Calculated properties

Au2SbSe in R-3m, rhombohedral by BLYP => calculated energy band gap 0.00 eV
calcium zinc oxide CaZnO2 in Pmmn, orthorhombic, biaxially strained by +2.4% in the (001) plane by mBJ => electron effective mass m* 0.42 m_e